DFT results

formula; space group; functional; lowest optical phonon at the zone centre (negative if imaginary) [cm⁻¹]
YPtPdIn; F4̄3m; PET-MAD-S 1.6 (machine-learned potential); 65.91
Ta4NbW5; P4/mmm; PBEsol; 42.04
W₂RuIr₄Cu; P3m1; PBEsol; 45.74
MgYGe; I4/mmm; PET-OMAD-S (machine-learned potential); 93.85
MgSc₃In₂; P3̄m1; PET-OMAD-S (machine-learned potential); 56.97
Ni₂CuGe₄; R3̄m; SevenNet-0 (machine-learned potential); 50.39
ordered Mg₀.₂Hg₀.₈S₀.₂Te₀.₈; I4̄m2; PBEsol; 13.92
WRu₃; I4/mmm; MACE-MPA-0 (machine-learned potential); 94.91